r2SCAN meta-GGA predicts that tricalcium tungstate (R3, #146) has a total magnetic moment per atom of 0.00 μ_B/atom.
r²SCAN+rVV10 gives AuNbI6 (C2/m, #12) a total magnetic moment per atom of 0.00 μ_B/atom.
r2SCAN meta-GGA gives BeB2O4 (R-3, #148) a total magnetic moment per atom of 0.00 μ_B/atom.
r²SCAN+U gives CoFeReO6 (P42nm) a total magnetic moment per atom of 0.00 μ_B/atom.
DFT-LDA gives SrRhH7 (P2/c, #13) a total magnetic moment per atom of 0.00 μ_B/atom.
r2SCAN meta-GGA predicts that HfFe4As2 (P4_2/mnm, #136) has a total magnetic moment per atom of 1.38 μ_B/atom.
r2SCAN meta-GGA predicts that Ta2Fe3Al (P6_3/mmc, #194) has a total magnetic moment per atom of 0.00 μ_B/atom.
HSE06 hybrid DFT predicts that La2NiRhO6 (P2_1/c, #14) has a total magnetic moment per atom of 0.00 μ_B/atom.
r²SCAN+rVV10 gives K2HfI6 (I4/m) a total magnetic moment per atom of 0.00 μ_B/atom.
r2SCAN meta-GGA predicts that Er2TiRe2Si3 (Cmcm, #63) (remark: 4f moments left out) has a total magnetic moment per atom of 0.00 μ_B/atom.
DFT (PBE) predicts that Gd2Pd2Pb (P4/mbm) has a total magnetic moment per atom of 0.00 μ_B/atom.
r2SCAN meta-GGA predicts that CaSm3Be (Pm-3m, #221) (remark: 4f moments left out) has a total magnetic moment per atom of 0.23 μ_B/atom.
DFT (PBE) predicts that La5B2N6 (C2/m, #12) has a total magnetic moment per atom of 0.00 μ_B/atom.
r2SCAN meta-GGA gives UOs3B2 (P6/mmm, #191) a total magnetic moment per atom of 0.00 μ_B/atom.
r²SCAN+U predicts that Co3Mn7O16 (Pm) has a total magnetic moment per atom of 0.69 μ_B/atom.
HSE06 hybrid DFT predicts that Rb2PdPo2 (Immm, #71) has a total magnetic moment per atom of 0.00 μ_B/atom.